{"formula": "Nb4W3", "sg": "R-3m, #166", "case": "Mo-on-Nb substitution (Mo_Nb) (next to 5 Nb and 3 W), 1/16 substitution", "xc": "r2SCAN meta-GGA", "lattice constant a [Å]": 4.568, "lattice constant c [Å]": 19.56, "mean distance from the doped site to its 8 nearest neighbours [Å]": 2.768, "change in volume per atom [%]": -0.437}
{"formula": "LiNbO3-type zinc metastannate", "sg": "R3c, #161", "xc": "HSE06 hybrid DFT", "remark": "doubtful", "hole mass (harmonic mean over directions) [m_e]": 2.407}
{"formula": "Cr3Fe2Al6", "sg": "Immm", "xc": "GGA-PBEsol", "volume [Å³/atom]": 14}
{"formula": "Cd5Zn3S7Se", "sg": "P3m1", "case": "P substituting for S (site 5 of 7), 1 in 21", "xc": "DFT-LDA", "remark": "doubtful", "net spin moment of the cell [μB]": 0.000, "largest spin moment on one atom [μB]": 0.000}
{"formula": "TaNb3C2N2", "sg": "P-6m2, #187", "case": "neutral Nb vacancy defect (Vac_Nb) (next to 3 C and 3 N), cell size N_atoms = 32", "xc": "r2SCAN meta-GGA", "density of states within about 0.4 eV of the Fermi level [states/eV per atom]": 0.311}
{"formula": "VRhSb(110) surface", "sg": "F-43m, #216", "case": "film 6.4 angstroms in thickness", "xc": "GGA-PBEsol", "mean distance to the nearest neighbour [Å]": 2.524, "distance between the film's outermost nuclei [Å]": 4.679, "shortest distance between two atoms [Å]": 2.399}
{"formula": "Ca2Sc3Se6", "sg": "C2/m, #12", "xc": "r2SCAN meta-GGA", "elastic Debye temperature [K]": 339.0}
{"formula": "MgGaSnN3", "sg": "Cc", "case": "neutral Ga vacancy, 36-atom cell, from the pure elements", "xc": "HSE06 hybrid DFT", "defect formation energy [eV]": 7.9}
{"formula": "InGaSe3", "sg": "P2_1/m, #11", "case": "two-dimensional crystal, 3 monolayers", "xc": "r2SCAN+D3(BJ)", "remark": "doubtful", "electron affinity [eV]": 4.2}
{"formula": "PtPS", "sg": "P213", "xc": "r2SCAN+D3(BJ)", "energy of formation [eV/atom]": -0.6}
{"formula": "Ta3Pd(100) surface", "sg": "Cmmm, #65", "case": "film 5.2 angstroms in thickness", "xc": "HSE06 hybrid DFT", "density of states within about 0.2 eV of the Fermi level [states/eV per atom]": 0.743}
{"formula": "Y4In5Se3", "sg": "C2/m, #12", "xc": "SevenNet-l3i5 (machine-learned potential)", "volume [Å³/atom]": 25}
{"formula": "LaAg3Sb2", "sg": "P-3m1", "case": "(10-10) surface, 12.0 Å film", "xc": "GGA-PBEsol", "computed band gap [eV]": 0.0}
{"formula": "Nb13Rh3", "sg": "Amm2", "case": "neutral Nb vacancy (site 5 of 7), 32-atom cell, Nb-rich", "xc": "MACE-MPA-0 (machine-learned potential)", "defect formation energy [eV]": 3.0}
{"formula": "Pd4AuZn5(110) surface", "sg": "P4/mmm, #123", "case": "film 8.1 angstroms in thickness", "xc": "HSE12s", "work function [eV]": 4.5}
{"formula": "Mg2Pt6B", "sg": "Fm-3m, #225", "case": "neutral Mg vacancy defect (Vac_Mg), cell size N_atoms = 36", "xc": "r2SCAN+D3(BJ)-ATM", "density of states within about 0.4 eV of the Fermi level [states/eV per atom]": 0.544}